DFT results

Task: estimate the ωB97M-V//ωB97X-D3(BJ) result for gaseous SeCl(NCO) (name: chloro(isocyanato)selenium).
Answer: change in cation energy upon geometry optimization from the neutral structure -0.20 eV and energy change of the anion on relaxation from the neutral geometry -1.57 eV

Task: estimate the r2SCAN molecular dynamics result for the Si recoil in Si [Fd3̄m] (144-atom cell, T = 0 K, struck atom bound to 4 Si atoms, initial momentum tilted about 3° from [111] and 3° from the direction of a bonding partner, Si atom 2.4 Å forward along the recoil axis at a lateral offset of 0.1 Å) (remark: not checked against measurements; may be too low, as the damage wasn't relaxed; from the kinematics of one head-on collision with a free atom).
Answer: minimum incident H ion energy to transfer the threshold displacement energy (any surviving defect) 93.4 eV, minimum incident He ion energy to transfer the threshold displacement energy (any surviving defect) 28.6 eV, minimum incident B ion energy to transfer the threshold displacement energy (any surviving defect) 15.6 eV, minimum incident F ion energy to transfer the threshold displacement energy (any surviving defect) 13.0 eV, minimum incident Ar ion energy to transfer the threshold displacement energy (any surviving defect) 12.9 eV and minimum incident As ion energy to transfer the threshold displacement energy (any surviving defect) 15.8 eV

Task: estimate the DFT (r2SCAN) result for polar orthorhombic Hf₀.₅Zr₀.₅O₂ (space group 29) with cation-site Sc at 12.5% and compensating O vacancies on 3.12% of the O sublattice ((111) layer biaxially strained by 0%, one Hf₁₄Zr₁₄Sc₄O₆₂ quasirandom cell, no configurational averaging) (remark: not checked against measurements).
Answer: unit-cell dimension a 5.231 Å, b lattice parameter 5.059 Å and lattice parameter c 5.102 Å

Task: estimate the PBE0-D3(BJ) result for the gas-phase reaction Ru(dmpd)2 → Ru(CH3C(CH2)CHC(CH2)CH2) + CH3C(CH2)CH2C(CH2)CH3 (dmpd: 2,4-dimethylpentadienyl) (remark: not checked against measurements).
Answer: ΔH_298K of reaction 406.2 kJ/mol and reaction entropy change, ΔSr, at 298 K and 1 bar 238 J/(mol K)

Task: estimate the HSE06 ΔSCF result for a C atom (bonded to 4 Si at 1.85 to 1.90 Å; 2.6 Å from the defect's centre; 1.4 Å into the 4H-SiC from the interface at the Si face (0001) of 4H-SiC) at a C dangling bond (backed by three Si, a C adatom on the hollow site) (charge 0; spin moment 1 μB; 0.4 Å into the amorphous SiO2 from the interface at the Si face (0001) of 4H-SiC) in a stack of SiO₂ on the polar planes of SiC (4H polytype, model 4) (remark: atoms' shifts narrowly missed their lab check; one small model of the interface; the mean of any spin-split line).
Answer: C 1s core-level shift relative to the same atom in the defect-free structure 0.07 eV

Task: estimate the rev-vdW-DF2 result for AlH₂(N(CH₃)₃)(ads) → AlH(N(CH₃)₃)(ads) + H(ads) on Al₃Ti(110) (Al-terminated).
Answer: dTS(Al-H), breaking bond 2.09 Å, magnitude of the TS imaginary frequency with the slab atoms held fixed 86 cm-1, net Bader charge of the adsorbate at the transition state -0.87 e and zero-point energy contribution to the forward activation barrier -0.06 eV

Q: What does RPBE//rev-vdW-DF2 give for SiI₂OCH(CH₂N(CH₃)₂)(CH₃)(ad) → dmap(ad) + SiI₂(ad) on the Ni/Si termination of NiSi(111) (dmap: 1-dimethylamino-2-propoxide)?
A: The Ea from the adsorbed reactant is 0.70 eV.

Q: What does vdW-DF2 give for MeSO3H adsorbed on bare Ru(0001) (adsorbed as the whole molecule, 0.99 per square nanometre) (remark: the same calculation in r2SCAN+rVV10 missed its lab check; at best metastable, as a reacted form is lower in r2SCAN+rVV10)?
A: The energy of adsorption, negative when adsorption is favorable is -0.57 eV.

Q: What does hybrid DFT (HSE06) give for V_O + 2 H near the a-HfO₂/a-InGaZnO₄ interface (within non-crystalline HfO₂, 5.7 Å from interface no. 1) (remark: one site in one model; one charge is only metastable; this method missed its lab check)?
A: The E(+2/0) − EV, with EV of amorphous InGaZnO₄ is 3.74 eV.

Q: What does r2SCAN + Landauer transport give for the Σ9 (221) symmetric tilt grain boundary about the [11̄0] axis in CsCl-type RuAl with Si in place of Ru (3.75 solute atoms/nm²) (remark: this method missed its lab check on pure metals' clean boundaries; may not be converged)?
A: The RA_doped − RA_clean is 1.12 fΩ m², the RA product is 1.97 fΩ m², the mean electron reflectivity is 73.1 % and the Landauer conductance divided by cross-sectional area is 0.3706 ×10¹⁵ S/m².

Q: What does r2SCAN+rVV10 give for the reaction MoO2Br2 → MoO2* + Br* + Br* (in which further bonds part too) on bare C54-TiSi2(001) (1.57 nm² cell) (remark: not checked against measurements; other bonds change too; the slab has a lower form)?
A: The energy change of reaction from isolated reactants to adsorbed products is -6.38 eV.

Q: What does rev-vdW-DF2 give for HCOOH(ads) → COOH(ads) + H(ads) on Ir(111) at a F precoverage of 11.6 nm⁻² (1.03 nm² surface supercell) (remark: this method missed its lab check on clean surfaces' barriers)?
A: The Ea from the adsorbed reactant is 0.82 eV, the Ea,rev (from separately adsorbed products) is 1.09 eV and the coverage-induced shift of the transition-state energy from its clean-surface value, both relative to the gas phase is -0.80 eV.

Task: estimate the r2SCAN + T-matrix and Boltzmann transport result for W on B's site in BN [F-43m] (neutral, 1 unpaired electron, 1e20 defects/cm³) (remark: this method missed its lab check; leaves out scattering by the defect's spin or reorientation; the force constants are rough).
Answer: avg. phonon-defect relaxation rate 1/τ_def (f = 3 THz) 470 ns⁻¹, avg. phonon-defect relaxation rate 1/τ_def (f = 4 THz) 190 ns⁻¹, avg. phonon-defect relaxation rate 1/τ_def (f = 6 THz) 33 ns⁻¹, avg. phonon-defect relaxation rate 1/τ_def (f = 8 THz) 44 ns⁻¹, avg. phonon-defect relaxation rate 1/τ_def (f = 12 THz) 110 ns⁻¹ and avg. phonon-defect relaxation rate 1/τ_def (f = 16 THz) 150 ns⁻¹

Task: estimate the ωB97X-D3(BJ) result for gaseous RuF3⁺ (triplet, cation of: ruthenium trifluoride) (remark: a ground state's spin is unsure).
Answer: shortest centre–ligand Ru–F bond distance 1.741 Å, maximum Ru–F distance (central atom to ligand) 1.773 Å, minimum bond angle θ(F–Ru–F) 114 deg and maximum F–Ru–F valence angle 133 deg

Task: estimate the r2SCAN+rVV10 result for Sn(iPr)(NMe2)3 adsorbed on bare Cu(111) (adsorbed as the whole molecule, 0.67 per square nanometre) (remark: partly dissociated, with a bond stretched by over 18%; at best metastable, as a reacted form is lower in r2SCAN+rVV10).
Answer: d_min(Sn_ads-Cu_surf) 2.69 Å, d_min(N_ads-Cu_surf) 2.00 Å, largest adsorption-induced change in Sn-N bond length 0.470 Å, largest adsorption-induced change in Sn-C bond length 0.056 Å and largest adsorption-induced change in C-N bond length 0.015 Å

Q: What does PBEsol on HSE06 geometries give for interstitial O in cubic Y2O3 [Ia-3] (charge -1, spin 1/2, about C1 symmetry, nucleus: Y with 7 O at 2.25 to 2.46 Å, 2.46 Å from the atom with the most spin) (remark: this charge is never the stable one)?
A: The integrated spin magnetization in the atom's Voronoi volume is 0.005 electrons.